Computed values

Compound, Space group, Case, Functional, Remark, Result, expt.
ε-Ti2N, P42/mnm, "neutral H interstitial, 24-atom cell", LDA, -, density of states within about 0.4 eV of the Fermi energy 0.502 states/eV per atom, -
HfTiTa2Si8, Pm, "neutral missing Ta atom (v_Ta) (site 1 of 2), cell size N_atoms = 24", PBE, -, density of states within about 0.4 eV of the Fermi energy 0.267 states/eV per atom, -
Ti4Co7Ge6, Im-3m, "Au on the Co site (Au_Co) (4-fold site), 7.14% Au doping", LDA, doubtful, density of states within about 0.4 eV of the Fermi energy 0.737 states/eV per atom, -
MnPd2, Pnma, -, r2SCAN, -, density of states within about 0.4 eV of the Fermi energy 0.352 states/eV per atom; maximum spin magnetic moment on a single atom 4.162 μB, "ordered moment 4 μB (orthorhombic, powder, for Mn, sample with 32 at% Mn, neutron diffraction)"
WAl5, P6322, "Cd substituting for Al (site 2 of 3), 1 in 30", PBE, -, density of states within about 0.4 eV of the Fermi energy 0.194 states/eV per atom, -
fct CoPt, -, "neutral Pt-on-Co antisite defect (Pt_Co), cell size N_atoms = 32", PBEsol, -, density of states within about 0.4 eV of the Fermi energy 1.119 states/eV per atom; spin polarization near the Fermi level -55.52 %; net spin magnetic moment per cell 34.93 μB; maximum spin magnetic moment on a single atom 1.978 μB, -
ordered Sn0.25Ge0.75, P6_3mc, "neutral missing Ge atom (v_Ge) (next to 3 Ge and 1 Sn), cell size N_atoms = 32", PBEsol, -, density of states within about 0.4 eV of the Fermi energy 0.240 states/eV per atom, -
Co23B6, Fm-3m, "Ni on the Co site (Ni_Co) (next to 4 Co), 1 of 23 replaced", PBEsol, -, density of states within about 0.4 eV of the Fermi energy 1.127 states/eV per atom; spin polarization near the Fermi level -53.78 %; net spin magnetic moment per cell 26.2 μB; maximum spin magnetic moment on a single atom 1.884 μB, -
Si2CGe, P3m1, -, PBE, -, density of states within about 0.4 eV of the Fermi energy 0.191 states/eV per atom, -
Co4C, Pm-3m, -, PW91, -, density of states within about 0.4 eV of the Fermi energy 1.349 states/eV per atom; spin polarization near the Fermi level -54.82 %; maximum spin magnetic moment on a single atom 2.003 μB, -
In2AlP2Sb, P-3m1, "neutral In vacancy, 24-atom cell", PBEsol, -, density of states within about 0.4 eV of the Fermi energy 0.384 states/eV per atom, -
ZrMo3Te8, Pm, -, r2SCAN, -, density of states within about 0.4 eV of the Fermi energy 0.478 states/eV per atom, -
CdBe4Au3, R3, "Zn on the Be site (Zn_Be) (13-fold site), 25% Zn doping", PBE+D3(BJ), -, density of states within about 0.4 eV of the Fermi energy 0.210 states/eV per atom, -
PtPdGe2, Pmn21, "(100) surface, 7.4 Å film", r2SCAN, -, density of states within about 0.4 eV of the Fermi energy 0.444 states/eV per atom, -
Ge5Si4C3, Cm, -, LDA, -, density of states within about 0.4 eV of the Fermi energy 0.107 states/eV per atom, -
ZrNbCN, R3m, "S substituting for N, 14.3% S", LDA, -, density of states within about 0.4 eV of the Fermi energy 0.331 states/eV per atom, -